Simulation summary

According to r2SCAN+rVV10, the reaction Si-C + HBr → Si-Br + H-C of one molecule with one Si-C bond in hydrogenated a-SiCN containing 39 atom % H (Si36N22C28H54 supercell) (at one 1.89 Å bond picked as typical, with the attacked Si bonded to 3 N and 1 C, and the leaving C to 2 H and 2 Si at angles of 107°, 110° and 115° to the bond, in the product) (remark: the glass is a bond-switching model; the molecule splits at another bond first) has a Si(attacked)–C(leaving) distance of 3.31 Å, a Si···Br separation of the attacked centre and the guest molecule's Br of 2.34 Å, a distance between the Br of the molecule and the transferred H of 2.63 Å and a d(C_leaving–H_transferred) of 1.08 Å.

At the rev-vdW-DF2 level, the reaction CH3C(O)CHCCHC* + O* → CH2C(O)CHCCHC* + OH* on Ru(0001) (remark: this method missed its lab check; the barrier may be too low, as DFT didn't follow the whole path) shows an Ea relative to separately adsorbed reactants of 1.53 eV.

At the LC-ωPBE-D3(BJ)/SMD//B3LYP-D4 with no outer waters level, the aqueous conversion of HP2O7³⁻ (singlet, protonated at phosphoryl O) to HP2O7³⁻ (singlet, closed by a hydrogen bond from an acidic OH to another of its oxygens, protonated at phosphoryl O) (ligand, in any protonation state: pyrophosphate) (remark: not checked against measurements) shows a standard ΔG at 25 °C of -15.7 kJ/mol.

At the DFT-PBEsol level, the band of the rock of CH3 bonded to C (mixed with the C-C stretch of CH3 bonded to C; N-C stretch of CH3 bonded to N; the 3rd highest in wavenumber of 4 such; one mode per cell) at the reacting site after the step Si-H* + Hf(NEtMe)4 → Si-Hf(NEtMe)3* + HNEtMe on hydrogen-terminated silicon (100)-(2×1) with one hydrogen atom at each end of every dimer (1.2 nm² cell) (remark: not checked against measurements; the product may have lower forms; rough, from few k-points) shows an infrared band strength per cell, summed over the two in-plane axes of 62 km/mol.

According to B2GP-PLYP-D3(BJ)//ωB97X-D3(BJ), the gas-phase ion-pair formation e⁻ + AlMe(hfac) → AlMe⁺ + hfac⁻ + e⁻ (hfac: hexafluoroacetylacetonato) (remark: not checked against measurements) has a thermochemical threshold Eth(0 K) of 8.91 eV.

According to rev-vdW-DF2, adsorbed CH2CHCH(CH2)O on Mo(110) has a total net Bader charge summed over the adsorbate atoms of -1.61 e, an adsorbate-induced work function change, one adsorbate per 1.12 nm² of -0.66 eV and a highest adsorbate normal-mode frequency (harmonic approximation) of 2972 cm⁻¹.

According to r2SCAN+rVV10 on r2SCAN geometries, Ni dissolved interstitially in low-k organosilicate glass (SiCOH) with two CH3 groups for every three Si (charge 0, mean over cells' lowest sites) (remark: not checked against measurements; the glass is a bond-switching model) has a solution energy with respect to elemental bulk Ni of 2.86 eV and an incorporation energy relative to an isolated Ni atom of -1.99 eV.

At the CCSD(T)//PBE0-D3(BJ) level, the gas-phase reaction LaPhCl2 → LaCl2 + Ph (remark: not checked against measurements) shows a bond dissociation enthalpy at 298 K of 331.3 kJ/mol.

According to ωB97M-V//ωB97X-D3(BJ), the gas-phase dissociation RhH(CO) → Rh(CO) + H (remark: not checked against measurements) has a dissociation energy at 0 K of 2.64 eV.

According to DFT-HSE06, Mo_i in α-gallium mononitride (net spin 0 μB at charge +4 and 1 μB at charge +3, in a metastable form at charge +3) (remark: such barriers missed their lab check, and real ones can be far lower) has an Eb (Marcus), electron capture, q = +4 of 0.40 eV, a classical hole trapping barrier from configuration-coordinate potential energy curves, defect charge +3 before capture of 0.00 eV and a Marcus barrier for hole capture in charge state +3 of 0.00 eV.

At the RPBE on r2SCAN+rVV10 geometries level, one Re atom on free-standing monolayer 1H-MoS2 with one S vacancy in the upper face (remark: the same calculation in r2SCAN+rVV10 missed its lab check) shows an energy relative to an adatom on the pristine sheet at the transition state for passing through of 0.67 eV.

According to PBEsol ΔSCF on HSE06 geometries, an Al atom (bonded to 3 N at 1.89 to 1.98 Å and 1 Ga at 2.68 Å; 1.8 Å from the defect's centre; 6.2 Å into the Al0.25Ga0.75N from the interface at the Ga face (0001) of Al0.25Ga0.75N) at an N vacancy (charge -1; 6.1 Å into the Al0.25Ga0.75N from the interface at the N face (000-1) of Al0.25Ga0.75N) in a stack of Al2O3 on Al0.25Ga0.75N(0001) (remark: atoms' shifts narrowly missed their lab check; one small model of the interface; the glass has partly ordered; the frozen core made Al's shifts 12% off in test molecules) has an Al 2p BE shift (reference: mean line position inside defect-free Al0.25Ga0.75N) of -0.55 eV, a ΔE_init(Al 2p) relative to the mean binding energy inside defect-free Al0.25Ga0.75N of -0.01 eV and a contribution of final-state effects to the aluminum 2p XPS peak shift from the mean position inside the Al0.25Ga0.75N without the defect of -0.54 eV.

According to r2SCAN-D4//ωB97X-D3(BJ), the gas-phase dissociative electron attachment e⁻ + AuCl(CNMe) → Au(CNMe) + Cl⁻ (CNMe: methyl isocyanide) (remark: not checked against measurements) has a thermochemical threshold Eth(0 K) of 1.27 eV.

At the r2SCAN with half a core hole level, a hydroxyl's O at interstitial H (charge +1) in amorphous oxide with a metal composition of In:Ga:Zn = 2:2:1 (remark: such values missed their lab check; a learned potential made the glass; some sites include a lasting rearrangement of the glass) shows an avg. O K-edge XAS ΔE_onset (16 sites, ref. same atom without defect) of 1.99 eV, a minimum signed shift among 16 sites of the O K-edge NEXAFS onset from that of the same atom in the defect-free cell of 1.13 eV, a defect-induced shift of the O K-edge XAS onset for the same atom (highest of 16 sites) of 2.91 eV, an O K-edge onset shift std. dev. (1σ, 16 sites) of 0.48 eV, an E_onset(defect) − E_onset(defect-free) for the O K edge of the same atom, averaged over the 3 sites bound to 1 Ga and 1 Zn of 2.11 eV and an E_onset(defect) − E_onset(defect-free) for the O K edge of the same atom, averaged over the 3 sites bound to 1 In and 1 Ga of 1.30 eV.

According to ωB97M-V/SMD//B3LYP-D4 with no outer waters and a literature proton hydration energy, H⁺ release on reaction of aqueous [TiO(OH)3]⁻ with H2O to form [TiO(OH)4]²⁻ (remark: this method missed its lab check; the method's mean absolute error on like measurements is 4.1 log units) has a pKa value at 25 °C of 17.8 and a ΔrG⦵(25 °C) of 101.7 kJ/mol.

According to detailed balance with unit sticking on r2SCAN+rVV10//rev-vdW-DF2, adsorbed CH3NH2 on Co(0001) (remark: the same calculation in rev-vdW-DF2 missed its lab check on binding energies) has a desorption rate constant at 200 °C, log10(k/s⁻¹) of 5.0, a desorption rate constant at 300 °C, log10(k/s⁻¹) of 7.0 and a desorption rate constant at 400 °C, log10(k/s⁻¹) of 8.3.

According to DFT-HSE06, Cl on O's site in amorphous In-Ga-Zn oxide (In:Ga:Zn = 3:2:1) (at an O site originally bonded to Ga at 1.86 Å, Ga at 1.95 Å, In at 2.15 Å) (remark: a learned potential made the glass; not checked against measurements; one site in one model; includes a lasting rearrangement of the glass) has a (-/+) level's depth below the conduction band minimum of -1.19 eV.

At the PBEsol on r2SCAN+rVV10 geometries level, N in place of O at the 180° domain wall on (110) in polar orthorhombic (Pca21) HfO2 (with the tetragonal pattern reversed and the polar layers in register, charge -1, defect at (0.25, 0.75, 0.25) of the non-polar parent's cell, 3-fold O site, one defect per 73 Å² of wall) (remark: not checked against measurements; uncorrected for its images' field, which can attract the wall) shows a defect–domain-wall binding energy (positive = attractive) of -0.002 eV and a defect energy offset between the two domains, magnitude of 0.001 eV.

At the DFT-PBEsol level, O at the asymmetric 31° grain boundary (-5 -3 4)/(-3 2 1) in θ-CuAl2 (lowest arrangement found, 1.81 solute atoms per nm²) (remark: not checked against measurements) shows an average segregation energy per impurity atom with respect to its preferred site in bulk CuAl2 (negative = favourable) of -0.22 eV.

At the rev-vdW-DF2//r2SCAN+rVV10 level, 4H-SiC(0001), with one H on each top Si atom, after replacing 6.1 H per nm² by F (0.98 nm² cell) (remark: on the hexagonally stacked one of this polytype's two terraces; r2SCAN+rVV10 missed its lab check on level shifts) shows a vacuum level offset between the modified and unmodified surfaces (modified minus unmodified), referenced to the bulk-like region of the slab of 1.10 eV.

At the RPBE//rev-vdW-DF2 level, the CHCHCCO* fragmentation step giving CHCHC* + CO* on an Ir(111) slab shows an activation barrier relative to the adsorbed reactant of 0.29 eV.

At the DFT-r2SCAN level, an O atom (bonded to 2 Ga and 1 Zn; 2.56 Å from the defect) at an O vacancy holding two H (charge 0; as two H on metals; the missing O was bonded to 3 In and 1 Ga; nearest metals Ga at 1.9 Å, In at 2.3 Å, In at 2.4 Å, In at 2.8 Å and In at 3.6 Å) in amorphous InGaZnO4 with a low mass density of 5.53 g cm⁻³ (remark: such values missed their lab check; a learned potential made the glass; includes a lasting rearrangement of the glass) shows a NQCC C_Q for ¹⁷O of 5.28 MHz and an EFG asymmetry parameter η of 0.62.

At the PBE0-D3(BJ)//ωB97X-D3(BJ) level, gaseous Cu(OH)(Me-amd) (name: (N,N'-dimethylacetamidinato)(hydroxo)copper) (remark: not checked against measurements; a ground state's spin is unsure) shows an adiabatic ionization energy (AIE) of 7.36 eV.

At the DFT-HSE06 level, F interstitial in 5:1:6 (In:Ga:Zn) amorphous In-Ga-Zn oxide (Fermi level at the conduction band minimum, against ½F2) (remark: a learned potential made the glass; not checked against measurements) shows a root-mean-square deviation of the formation energy from its site average, charge -1 of 0.27 eV.